Simulation summary

## Tl3GeF7 in P4/mbm, (001) in-plane biaxial strain of +1.6%
DFT (PBEsol) results
remark: doubtful
hole conductivity effective mass (directional harmonic mean): 1.194 m0

## lonsdaleite silicon, (0001) in-plane biaxial strain of +1.5%
DFT (LDA) results
hole conductivity effective mass (directional harmonic mean): 0.254 m0
E_strained − E_unstrained: 6.203 meV/atom
mean in-plane stress (negative in compression): 3.236 GPa
expt.: unstrained Si (Fd-3m): hole mass = 0.56 m_e (averaged mass)

## MgScGaO4 in R3m, -1.5% biaxial strain in the (0001) plane
mBJ results
hole conductivity effective mass (directional harmonic mean): 1.688 m0

## YGaN2 in R-3m
WC results
hole conductivity effective mass (directional harmonic mean): 0.678 m0

## ordered Na0.4Li0.6F in I4/mmm, (001) in-plane biaxial strain of -3%
DFT (PBEsol) results
remark: doubtful
hole conductivity effective mass (directional harmonic mean): 2.835 m0

## Li4HfCO6 in C2
DFT (PBEsol) results
remark: doubtful
hole conductivity effective mass (directional harmonic mean): 2.255 m0

## GeSe (germanium selenide), 2D sheet, uniaxial strain εxx = +3%, x ∥ shortest lattice vector
PW91 results
hole conductivity effective mass (directional harmonic mean): 0.261 m0
E_strained − E_unstrained: 3.792 meV/atom
uniaxial stress (tension positive): 0.936 N/m

## beta-NaFeO2-type magnesium silicon nitride
DFT (PBEsol) results
hole conductivity effective mass (directional harmonic mean): 1.401 m0

## Li2TaNbO6 in R3
DFT (LDA) results
hole conductivity effective mass (directional harmonic mean): 2.115 m0

## SnGeSi2O8 in P2/m
DFT (PBEsol) results
hole conductivity effective mass (directional harmonic mean): 1.312 m0
Hill shear modulus: 145.5 GPa
Young's modulus E in the Hill approximation: 366.9 GPa

## NaCuH2O2 in C2
DFT (r2SCAN) results
hole conductivity effective mass (directional harmonic mean): 2.466 m0

## bronze-phase titanium dioxide
SCAN results
hole conductivity effective mass (directional harmonic mean): 3.762 m0
expt.: TiO2 (anatase, I41/amd): hole mass = 0.8 m_e

## ordered Ge0.4Si0.6 in Cm, (010) in-plane biaxial strain of -1%
DFT (PBEsol) results
remark: doubtful: the gap is so narrow that the bands may be inverted
hole conductivity effective mass (directional harmonic mean): 0.169 m0

## ordered AlAs0.75P0.25 in P-43m
SCAN results
hole conductivity effective mass (directional harmonic mean): 0.283 m0
Hill shear modulus: 45.73 GPa
Young's modulus E in the Hill approximation: 114.9 GPa
single-crystal elastic constant C11: 118.6 GPa
single-crystal elastic constant C12: 58.29 GPa

## GeHf2N4 in Pm
DFT (PBEsol) results
remark: doubtful
hole conductivity effective mass (directional harmonic mean): 2.054 m0

## YScO3 (yttrium scandate) in P2/m, biaxially strained by +1% in the (001) plane, cell otherwise fixed
DFT (LDA) results
hole conductivity effective mass (directional harmonic mean): 0.887 m0

## ordered GaP0.75As0.25 in Amm2, P = 6 GPa
PBE+D3 results
hole conductivity effective mass (directional harmonic mean): 0.199 m0

## WSeTe, 2D sheet, +1% equibiaxial in-plane strain
DFT (PBEsol) results
hole conductivity effective mass (directional harmonic mean): 0.511 m0
E_strained − E_unstrained: 2.347 meV/atom
mean in-plane stress (σxx + σyy)/2 (negative in compression): 1.210 N/m

## Sr2TiSnO6 in Fm-3m, using the Ba2TiSnO6 cell parameters
LAK results
remark: doubtful
hole conductivity effective mass (directional harmonic mean): 1.205 m0

## HfSi3O8 in C2
WC results
remark: doubtful
hole conductivity effective mass (directional harmonic mean): 2.056 m0

## Bi2PbZrO6 in Pmm2
DFT (PBEsol) results
remark: doubtful
hole conductivity effective mass (directional harmonic mean): 1.131 m0

## YInO3 (yttrium indium oxide) in R3c
DFT (LDA) results
hole conductivity effective mass (directional harmonic mean): 2.005 m0

## Ca2TiSnO6 in P4/mmm
PBEsol+U results
remark: doubtful
hole conductivity effective mass (directional harmonic mean): 1.157 m0

## Al3AsSb2 in P3m1
DFT (PBE) results
hole conductivity effective mass (directional harmonic mean): 0.166 m0
Hill shear modulus: 31.24 GPa
Young's modulus E in the Hill approximation: 78.47 GPa
single-crystal elastic constant C11: 99.41 GPa
single-crystal elastic constant C12: 32.04 GPa

## cubic potassium antimonide, P = 4 GPa
DFT (r2SCAN) results
hole conductivity effective mass (directional harmonic mean): 0.974 m0

## InAlO3 in R-3c
AM05 results
hole conductivity effective mass (directional harmonic mean): 1.734 m0

## Sn3V2O8, 2D sheet, +2.4% equibiaxial in-plane strain
DFT (PBE) results
hole conductivity effective mass (directional harmonic mean): 1.377 m0
E_strained − E_unstrained: 1.970 meV/atom
mean in-plane stress (σxx + σyy)/2 (negative in compression): 0.638 N/m

## CrPCl in P3m1
r2SCAN+rVV10 results
hole conductivity effective mass (directional harmonic mean): 0.947 m0
maximum atom-resolved spin moment: 2.713 μ_B

## PbAl2TiO6 in I-42m
mBJ results
hole conductivity effective mass (directional harmonic mean): 0.909 m0

## MgPbHfTiO6 in Amm2, P = 6 GPa
DFT (r2SCAN) results
hole conductivity effective mass (directional harmonic mean): 0.684 m0

## ordered Ge0.5Si0.5O2 in Cmmm, -1.6% [100] uniaxial strain
DFT (PBE) results
hole conductivity effective mass (directional harmonic mean): 1.265 m0

## Ba3HfTi2O9 in P4/mmm, P = 9 GPa
DFT (LDA) results
remark: doubtful
hole conductivity effective mass (directional harmonic mean): 1.128 m0